DFT results

We ran rev-vdW-DF2 on solid Fe(C8H7F3NOS)2(OtBu) (C8H7F3NOS has SMILES Cc1nc(C=C([O-])C(F)(F)F)sc1C) (molecular crystal, space group P-1, 2 formula units per primitive cell) (remark: this method missed its lab check on differences between like compounds) and found that its ΔZPVE (solid → vapor) is -5.1 kJ/mol.
We ran rev-vdW-DF2 on solid Mg(C8H20N2)(hfac)2 (C8H20N2 has SMILES CCN(CC)CCN(C)C) (molecular crystal, space group P21/c, 4 formula units per primitive cell, an ordered model of a disordered crystal) (remark: this method missed its lab check on differences between like compounds) and found that its ΔZPVE (solid → vapor) is -2.0 kJ/mol.
We ran rev-vdW-DF2 on solid Mg(C2H12B2N)2(dme) (C2H12B2N has SMILES [BH3-][N+]([BH3-])(C)C) (molecular crystal, space group C2/c, 4 formula units per primitive cell) (remark: this method missed its lab check on differences between like compounds) and found that its ΔZPVE (solid → vapor) is -1.3 kJ/mol.
We ran rev-vdW-DF2 on solid Fe(C8H7)(C5H5) (C8H7 has SMILES CC#Cc1ccc[cH-]1) (molecular crystal, space group P-1, 4 formula units per primitive cell) (remark: this method missed its lab check on differences between like compounds) and found that its ΔZPVE (solid → vapor) is -3.8 kJ/mol.
We ran rev-vdW-DF2 on solid Pd(C9H5F5NO)2 (C9H5F5NO has SMILES [O-]C(=Cc1ccccn1)C(F)(F)C(F)(F)F) (molecular crystal, space group P21/c, 2 formula units per primitive cell) (remark: this method missed its lab check on differences between like compounds) and found that its ΔZPVE (solid → vapor) is -3.0 kJ/mol.
We ran rev-vdW-DF2 on solid C8H18Br4Si2 (SMILES CC(C)(C)[Si](Br)(Br)[Si](Br)(Br)C(C)(C)C) (molecular crystal, space group P-1, 1 formula unit per primitive cell) (remark: this method missed its lab check on differences between like compounds) and found that its ΔZPVE (solid → vapor) is -0.8 kJ/mol.